Calculated properties

RPBE//rev-vdW-DF2 gives the reaction Mo(C6H6)2* → Mo(C6H6)* + C6H6* on Mo(321) precovered with 10.8 O per nm² (1.67 nm² cell) (remark: the barrier may be far too high, as the top wasn't joined to the reactant; no saddle, as the path falls straight to the products) an energy of the highest point on the proposed path relative to the gas-phase reactant of 2.99 eV. rev-vdW-DF2 predicts that the band of the C-C stretch of CH2 bonded to C and Si (mixed with the C-C stretch of CH3 bonded to C; rock of CH3 bonded to C; one mode per cell) at the reacting site before the step O-H* + O-Si(nPr)Cl2* → (O)2Si(nPr)Cl* + HCl (earlier: Si(nPr)Cl3 binds at O-H and loses Cl as HCl) on amorphous SiO2 slab bearing 4.1 OH per square nanometer of surface (A_cell = 1.5 nm²) (remark: such values missed their lab check in r2SCAN+rVV10; one small patch, and a learned potential made the glass) has a vibrational frequency in the harmonic approximation of 888 1/cm. HISS predicts that an oxygen divacancy (VO–VO) in HfZrO4 (HZO) (space group Pc, No. 7) (on the O site with 2 Hf + 2 Zr neighbours at a mean 2.19 Å and the O site with 2 Hf + 2 Zr neighbours at a mean 2.19 Å, net spin 1 μB at charge +1 and 0 μB at charge 0, metastable configuration at charge +1) (remark: such values missed their lab check) has a spectral width of the emission at T = 0 K (e⁻ capture, initial q = +1) of 0.46 eV. DFT-r2SCAN predicts that an O atom (bonded to 1 In, 2 Ga and 1 Zn; 3.65 Å from the defect) at interstitial H (charge -1; as H on metal; nearest metals In at 1.9 Å, In at 2.0 Å, Ga at 2.7 Å, In at 3.1 Å and Zn at 3.2 Å) in amorphous In-Ga-Zn-O (In:Ga:Zn = 2:3:1) (remark: not checked against measurements; a learned potential made the glass; usually not the lowest form at this charge; includes a lasting rearrangement of the glass; without the cell's charged background, about 0.2 eV higher per unit of positive charge; with the core hole its sign may differ) has an initial-state oxygen 1s core-electron binding energy minus its mean value in the film without defects of 0.52 eV and a ΔEB(O 1s, initial state) with respect to the same site in the defect-free cell of 0.02 eV. PBEsol + dilute-defect thermodynamics predicts that orthorhombic Al6Re (space group Cmcm, No. 63) (0.2 at% Re above stoichiometry) (remark: the same calculation in r2SCAN missed its lab check on diffusion in compounds; a lower path may exist; may depend on the cell's size) has an effective diffusion activation energy parallel to a at 300 °C, divacancy mechanism, including formation and migration terms of 6.79 eV. rev-vdW-DF2 predicts that the band of the O-H stretch of OH bonded to Ga and In (one mode per cell) at the reacting site after the step O-HfCl3* + H2O → O-HfCl2(OH)* + HCl (earlier: HfCl4 binds at O-H and loses Cl as HCl) on amorphous InGaZnO4 slab bearing 6.9 OH per square nanometer of surface (A_cell = 1.2 nm²) (remark: not checked against measurements; one small patch, and a learned potential made the glass; other bonds also changed, which the equation doesn't show; the product may have lower forms) has an infrared band strength per cell for out-of-plane polarisation of 17 km/mol. r²SCAN+rVV10 gives the etch step (*Ge)SiF3 + HCl(g) → *GeH + SiClF3(g) (HCl breaking the last Si-Ge back bond) on H-Ge(111) surface with each top Ge atom singly terminated (1.25 nm² slab model) a Si-Cl distance at the transition state (a bond that the reaction forms) of 2.57 Å, a Ge-H distance at the transition state (a bond that the reaction forms) of 1.91 Å, a chlorine–hydrogen separation in the transition state for the bond that breaks of 1.71 angstrom, a silicon–germanium separation in the transition state for the bond that breaks of 2.69 angstrom and a TS imag. freq. (lower limit) of 721 1/cm. r²SCAN on HSE06 geometries predicts that Zn on Ga's site next to Zn on Ga's site in zinc-blende GaP (space group F-43m) (charge -1, spin 1/2, about C2v symmetry, nucleus: P with 3 Ga at 2.34 to 2.36 Å and 1 Zn at 2.39 Å, 3.82 Å from the atom with the most spin, mean of 2 alike) (remark: probably depends on the cell's size; the isotropic part lacks core polarization) has an isotropic ³¹P hyperfine coupling constant of 63.7 MHz and a dipolar ³¹P hyperfine coupling T (A∥ = A_iso + 2T) of 31.7 MHz. r²SCAN on r²SCAN+rVV10 geometries gives reacted EtSH (split into C2H5S (on Zr) and H (on O)) on bare, unpassivated (001) surface of the monoclinic polymorph of ZrO2 (coverage 0.93 × 10¹⁴ cm⁻²) (remark: the surface is metastable, as it has a lower form; other products may be lower) a ΔE_vac relative to the adsorbate-free surface of -0.30 eV. harmonic transition-state theory on RPBE//rev-vdW-DF2 predicts that the reaction H2* → 2 H* on Si-terminated TaSi2(10-12) precovered with 15.7 H per nm² (lateral cell area: 1.53 nm²) (remark: the surface itself rearranges; the layer rearranges into a lower form than its reference; the layer has a lower arrangement that the search missed; counts from the reactant's rearranged layer; the search may have missed a lower arrangement of the layer; DFT didn't follow the whole path) has a decadic logarithm of the forward rate coefficient in s⁻¹ at 200 °C of -3.1, a decadic logarithm of the forward rate coefficient in s⁻¹ at 300 °C of -0.9 and a decadic logarithm of the forward rate coefficient in s⁻¹ at 400 °C of 0.6. DFT-PBEsol gives migration of the Pt interstitial in zircon-type ZrSiO4 (path: the lowest for long-range travel along one line, charge 0) (remark: a rival form or path lies close; not checked against measurements) a lowest eigenvalue of the saddle-point elastic dipole tensor relative to the orientation-averaged ground state (positive for lattice expansion) of -0.2 eV, a second-largest eigenvalue of the migration dipole tensor P_sad − ⟨Pgs⟩, ground state averaged over its orientations, positive sign for dilation of 0.6 eV and a largest eigenvalue of ΔPij = Pij(saddle) − ⟨Pij(ground state)⟩ averaged over orientations (positive for lattice expansion) of 5.6 eV. a mean-field microkinetic model on optB88-vdW//rev-vdW-DF2 (worse than guessing on published processes) gives thermal ALD of CuAl2 on Al/Cu-terminated θ-CuAl2(101) from Cu(P(CH3)3)(acac), then Al(CH3CH(CH2)CH3)3 (doses: 10 Pa for 2 s then 100 Pa for 10 s, with 5 s purges, acac: acetylacetonate) (remark: this model missed its lab check; growth from the precursor alone may be false; the precursor already loosens a ligand as it lands; the model has no sink for the precursor's carbon, so any that stays limits growth; saturation is unsure, as dense layers rebuild the surface; no growth of CuAl2, with solid Al2O3 favoured; that may be false, as this functional puts deposition too far uphill; the co-reactant alone keeps depositing its own metal) a net areal density of Al atoms added per cycle at 100 °C of 0.00 atoms/nm² and a net areal density of Cu atoms added per cycle at 100 °C of 0.00 atoms/nm². DFT-r2SCAN gives a regular Si-Si bond near the interface of SiO2 on Si0.75Ge0.25(001) strained to Si (1.5 Å into the Si0.75Ge0.25 from interface 1, total charge +1, reaction: Si-H-Si → Si-Si + H on a nearby anion) (remark: one path at one site in one model; not checked against measurements) an Ea (forward) of 1.87 eV, a reverse barrier of 1.52 eV and a reaction energy ΔEr (EFS − EIS) of 0.35 eV. DFT-r2SCAN predicts that an In atom (bonded to 6 O; 3.96 Å from the defect) at an O vacancy holding one H (charge -1; as H on metal; the missing O was bonded to 1 In and 2 Zn; nearest metals Zn at 1.6 Å, Zn at 1.8 Å, In at 1.8 Å, In at 2.8 Å and Zn at 2.8 Å) in amorphous In-Ga-Zn-O (In:Ga:Zn = 1:1:4) (remark: not checked against measurements; a learned potential made the glass; metals trap two of the electrons, and in HSE06 such forms are almost never as stable as charge +1; without the cell's charged background, about 0.2 eV higher per unit of positive charge; with the core hole its sign may differ) has an initial-state indium 1s core-electron binding energy minus its mean value in the film without defects of -0.01 eV and a ΔEB(In 1s, initial state) with respect to the same site in the defect-free cell of -0.07 eV. r²SCAN+rVV10 predicts that vacancy-compensated Mg-doped Hf0.5Zr0.5O2 (monoclinic, P21/c) with 6.25% Mg on cation sites and 3.12% vacancies on O sites (-2% biaxial strain relative to the polar phase's (111) plane, lowest-energy orientation for this phase, one Hf15Zr15Mg2O62 SQS cell) (remark: the monoclinic phase is strongly distorted) has an average volume per cation of 34.11 Å3 and a σin-plane, mean (+ tensile, − compressive) of -1.8 GPa. r²SCAN+rVV10 gives Hf0.25Zr0.75O2:Ba (Pca2₁, 3.12% cation-site substitution, 1.56% of O sites vacant for charge balance) (zero stress, single Zr24Hf7BaO63 SQS, single domain, axis 1 ∥ long axis, axis 3 ∥ P (fluorite reference)) (remark: not checked against measurements) an elastic stiffness constant C11 of 363 GPa, an elastic stiffness constant C22 of 356 GPa, an elastic stiffness constant C33 of 357 GPa, an elastic stiffness constant C23 of 116 GPa, an elastic stiffness constant C13 of 106 GPa and an elastic stiffness constant C12 of 136 GPa. DFT-HSE06 predicts that the H interstitial neighboring a substitutional Ge atom (H_i–Ge_C) in cubic diamond (carbon) (N↑ − N↓ equivalent to 0 μB at q = +1 and 1 μB at q = 0) (remark: it has rearranged away from the named sites; the pair isn't bound at some charges; such energies were too low in their lab check) has a vertical transition energy for radiative electron capture, initial charge state +1 of 3.23 eV, an E_abs for electron photoemission to the conduction band from q = 0 (vertical) of 4.06 eV, a vertical emission energy for recombination of a valence band hole with the defect in charge state 0 of 1.24 eV and a vertical photoionisation energy for hole release from charge state +1 of 2.06 eV. DFT-r2SCAN predicts that cleavage along the (010) plane of orthorhombic IrSi (iridium monosilicide) (space group Pnma, No. 62) (isostructural with MnP, b axis shortest and c longest, split between layers 1.63 Å apart to expose iridium and silicon on each face) (remark: r2SCAN probably overstates the clean faces' magnetism) has a traction at a rigid opening displacement of 1.05 Å of 26.4 GPa, a traction at a rigid opening displacement of 1.4 Å of 19.6 GPa, a traction at a rigid opening displacement of 1.9 Å of 10.2 GPa, a traction at a rigid opening displacement of 2.6 Å of 2.86 GPa and a traction at a rigid opening displacement of 3.6 Å of 0.58 GPa. r²SCAN+rVV10 gives a 6-atom Pd cluster on monolayer 1T-HfS2 (lowest heaped or upright form) a shortest Pd-Pd distance in the cluster of 2.72 angstrom, a nearest-neighbor distance to a surface S atom of 2.20 angstrom, a Bader net charge on the supported cluster (positive = electron-deficient) of 0.02 e, a net Hirshfeld spin moment of the cluster of 0.0 Bohr magnetons and a cluster adhesion energy referenced to the unrelaxed gas-phase cluster in its supported shape (positive means bound) of 10.14 eV. DD-PBE0 on HSE06 geometries gives a Co dopant on a Ge site (CoGe) in argutite (germanium dioxide) (charge -2, spin 3/2, about D2h symmetry, nucleus: O with 3 Ge at 1.86 to 1.90 Å, 4.38 Å from the atom with the most spin, mean of 2 alike) an isotropic part of the ¹⁷O hyperfine tensor of -2.80 MHz, a ¹⁷O dipolar hyperfine coupling T (A∥ = a_iso + 2T) of -0.24 MHz, a CQ(¹⁷O) of 7.54 MHz and a ∫(ρ↑ − ρ↓) dV over the atom's Voronoi cell of 0.003 electrons. RPBE predicts that Zr (space group P63/mmc) (in shear on (0001) along [1-100], other stresses relaxed) (remark: not checked against measurements) has an engineering shear strain at peak shear stress of 15.8 %. harmonic transition-state theory on optB88-vdW//rev-vdW-DF2 gives the reaction Co(acac)2* → Co(CH3C(O)CHC(CH2)O)(acac)* + H* on Co/Si-terminated CoSi(100) precovered with 6.4 Cl per nm² (1.56 nm² cell, acac: acetylacetonate) (remark: the same calculation in rev-vdW-DF2 missed its lab check on clean surfaces' barriers; may be too fast, as any rise to the separated fragments isn't counted) a decadic logarithm of the forward rate coefficient in s⁻¹ at 200 °C of -5.3, a decadic logarithm of the forward rate coefficient in s⁻¹ at 300 °C of -2.4 and a decadic logarithm of the forward rate coefficient in s⁻¹ at 400 °C of -0.3. RPBE//rev-vdW-DF2 gives the reaction Rh(acac)(CO)2* → Rh(acac)(CO)* + CO* on Rh(111) precovered with 7.6 CO per nm² (1.57 nm² cell, acac: acetylacetonate) a transition-state energy relative to the gas-phase reactant of 0.70 eV and a difference in gas-referenced transition-state energy between the covered and clean surfaces (covered − clean) of 1.14 eV. r²SCAN on HSE06 geometries gives Cu on Si's site in 3C-SiC (space group F-43m) (3C polytype, charge +1, spin 1, about C3v symmetry, nucleus: Si with 4 C at 1.87 to 1.89 Å, 3.11 Å from the atom with the most spin, mean of 6 alike) (remark: the isotropic part lacks core polarization) a ²⁹Si isotropic hyperfine coupling constant of 6.07 MHz and an anisotropic ²⁹Si hyperfine constant b (A∥ = a + 2b) of -0.73 MHz.